compound; space group; case; functional; remark; result
the transition state of the gas-phase ligand exchange PtCl2(CO)2 + GeH4 → PtHCl(CO)2 + GeH3Cl; -; singlet path, step 1 of 2; ωB97X-D3(BJ); -; "Pt–Cl distance (bond broken in the reaction) 2.43 Å; bond order (Mayer) of the Pt–Cl bond broken on going from reactants to products 0.64; Ge–H distance (bond broken in the reaction) 1.75 Å; bond order (Mayer) of the Ge–H bond broken on going from reactants to products 0.58; d(Pt–H) for the bond formed by the reaction 1.71 Å; Mayer bond order for the platinum–hydrogen bond established in the course of the reaction 0.37"
HfZrO₄; Pc; tantalum-lanthanum pair (Ta_Hf–La_Hf), polar orthorhombic phase, Hf and Zr in alternate (001) planes, charge -1, spin 1/2, about C1 symmetry, nucleus: O with 1 Hf at 2.12 Å, 2 Zr at 2.15 to 2.23 Å and 1 Ta at 2.23 Å, 2.23 Å from the atom with the most spin; PBEsol on HSE06 geometries; -; "isotropic hyperfine parameter a for ¹⁷O 0.90 MHz; anisotropic part b of the ¹⁷O hyperfine interaction (A∥ = a_iso + 2b) -3.00 MHz; ¹⁷O nuclear quadrupole coupling e²Qq/h -0.68 MHz; spin density integrated over the atom's Voronoi cell 0.035 electrons"
gaseous Mg(OH)(hfac); -; name: (hexafluoroacetylacetonato)(hydroxo)magnesium; r2SCAN-D4//ωB97X-D3(BJ); not checked against measurements; "vertical ionization energy 9.54 eV; AIE 9.53 eV; vertical electron affinity (VEA) 1.44 eV; adiabatic electron affinity Eea 2.06 eV; negative-ion vertical detachment energy 2.41 eV"
a-In-Zn-O (cation ratio In:Zn = 1:1); -; "O atom (bonded to 3 In and 1 Zn; 3.60 Å from the defect) at an O vacancy (charge +2; the missing O was bonded to 4 In; nearest metals In at 2.2 Å, In at 2.3 Å, In at 2.4 Å, In at 2.8 Å and Zn at 3.2 Å)"; r2SCAN; "not checked against measurements; a learned potential made the glass; without the cell's charged background, about 0.2 eV higher per unit of positive charge; with the core hole its sign may differ"; "initial-state O 1s core-level shift (CLS) from the mean O binding energy in the defect-free film -0.29 eV; initial-state O 1s core-level shift (CLS) from the same atom's binding energy in the pristine structure -0.20 eV"
the (30-34)[1-210] symmetric tilt grain boundary in hcp Hf; -; -; r2SCAN; not checked against measurements; W_sep (work of separation) 3.31 J m-2
initially bare α-MoO₃(010) slab carrying 10.8 adsorbed HBr per nm²; -; 1.29 nm² cell; HSE06//r2SCAN+rVV10; "a rebuilt layer, which a real surface needn't reach; the slab may be too thin"; "HOMO level of the slab's upper half relative to vacuum -7.67 eV; local LUMO energy in the slab's upper half (vacuum level as zero) -6.17 eV"
amorphous SiO₂ surface at a coverage of 4.1 F atoms per nm²; -; "surface Si atom (bonded to F and 3 O, and to N of the adsorbate; 0.9 Å below the adsorbate-free surface's top heavy atom) beside intact adsorbed NMe3, coverage 0.69 per nm²"; PBEsol ΔSCF on r2SCAN+rVV10 geometries; "its lab check passed, but had no case like this; one small patch, and a learned potential made the glass; the surface is metastable, as it has a lower form"; "binding energy Eb of the silicon 2p3/2 level with respect to the vacuum level of the surface without adsorbates (calibrated to one measured line) 109.33 eV; ΔEB(Si 2p3/2) relative to the substrate line 0.08 eV"
Ba-doped monoclinic Hf₀.₅Zr₀.₅O₂ (P21/c) with Ba on 6.25% of cation sites and charge-compensating vacancies on 3.12% of O sites; -; clamped to the polar phase's (111) plane at +2% biaxial strain, in its own lowest orientation, one quasi-random Hf15Zr15Ba2O62 cell; PBEsol; "not checked against measurements; the polar phase is strongly distorted"; total energy relative to the ferroelectric orthorhombic (Pca2_1) film -7.7 meV per formula unit
zircon (ZrSiO₄); -; vacancy-fluorine pair (v_O–F_O), charge 0, spin 1/2, about Cs symmetry, nucleus: Zr with 6 O at 2.11 to 2.27 Å and 1 F at 2.28 Å, 3.07 Å from the atom with the most spin; r2SCAN on HSE06 geometries; "hardly checked against measurements for such a metal; this charge is never the stable one; the orbital term is left out, and may be large; the isotropic part lacks core polarization; in a test radical the isotropic part was over 25% off the all-electron value"; b(⁹¹Zr) (axial hf coupling, A∥ = a + 2b) -11.0 MHz
Y-doped, O-deficient tetragonal ZrO₂ (P42/nmc) with Y on 12.5% of cation sites and compensating vacancies on 3.12% of O sites; -; clamped to the polar phase's (001) plane at -2% biaxial strain, in its own lowest orientation, one quasi-random Zr28Y4O62 cell; LDA; the same calculation in r2SCAN+rVV10 missed its lab check; "mean strain-clamped static permittivity, electronic plus ionic 30.3; static dielectric constant ε33 along the film normal (fixed strain, 4-fold axis along the normal) 25.8; minimum principal static dielectric constant (clamped, constant strain) 25.8; middle principal static relative permittivity at fixed strain 31.8; greatest principal value of the static relative permittivity tensor at zero strain change 33.4"
polar orthorhombic (Pca21) Hf₀.₅Zr₀.₅O₂ with Gd on 12.5% of the cation sites and compensating vacancies on 3.12% of the O sites; -; clamped to the polar phase's (111) plane at +2% biaxial strain, in its own lowest orientation, one quasi-random Hf14Zr14Gd4O62 cell; HSE06 on r2SCAN+rVV10 geometries; "not checked against measurements; the best-oriented polar phase is strongly distorted; 4f levels left out"; computed band gap (counting any defect levels) 5.24 eV
Al₀.₆₇Sc₀.₃₃N in the flat-layer P6_3/mmc-type hexagonal structure (planarity imposed), with Ca on 4.17% and Hf on 4.17% of cation sites; -; stress-free, one quasi-random Al28Sc16Hf2Ca2N48 cell; r2SCAN+rVV10; -; "ECN(Al) 4.5; mean bond length around Al 1.984 Å; ECN(Sc) 4.8; mean bond length around Sc 2.120 Å; ECN(Hf) 4.9; mean bond length around Hf 2.098 Å"
fluorinated w-ZnO(10-10), 11.9 F nm⁻²; -; "Cl atom (in Cl4Ta; bonded to Ta; one of 2 alike) of reacted TaCl5 (split into Cl4Ta (on F, O and Zn) and Cl (on Zn)), coverage 0.75 per nm²"; HSE06 ΔSCF on r2SCAN+rVV10 geometries; "its lab check passed, but had no case like this; the surface is metastable, as it has a lower form; other products may be lower"; binding energy Eb of the chlorine 2p3/2 level with respect to the vacuum level of the surface without adsorbates (calibrated to one measured line) 205.97 eV
CdTe; -; cadmium-site rhenium (Re_Cd), net spin 1 μB at charge +2 and 0 μB at charge +1; HSE06; -; "(2+/+) charge transition level above the VBM 0.29 eV; (2+/+) charge transition level below the CBM 1.22 eV"
hydroxylated monoclinic HfO2(-111), with 2.3 terminal OH and 2.3 bridging OH per nm², then modified (OH replaced by F: 3.1 per nm²); -; recoil ejection of HfF2 from the surface, kick along the outward normal to the group HfF2 as a whole with ligands that it shared with its neighbours, which has 5 Hf-O and 1 F-Hf bonds to the surface and whose Hf lies 1.85 Å below the highest atom, 1.31 nm² cell at 0 K, one trajectory after a recoil of 17.37 eV, the departing fragment being the kicked atoms with any ligands that hung on them, less any that have broken away; r2SCAN molecular dynamics; may be off, as the trajectory didn't conserve energy well; "kinetic energy associated with the fragment's normal velocity at 13.3 fs 15.61 eV; kinetic energy associated with the fragment's normal velocity at 28.3 fs 12.50 eV; kinetic energy associated with the fragment's normal velocity at 43.3 fs 9.92 eV; kinetic energy associated with the fragment's normal velocity at 61.3 fs 7.00 eV; kinetic energy associated with the fragment's normal velocity at 85.3 fs 3.39 eV; kinetic energy associated with the fragment's normal velocity at 116.8 fs 2.17 eV"
gas-phase dissociative electron attachment e⁻ + NbEtCl4 → NbCl4⁻ + C2H5; -; -; CCSD(T)//ωB97X-D3(BJ); "not checked against measurements; a large triples correction"; 0 K thermochemical limit for the reaction -0.93 eV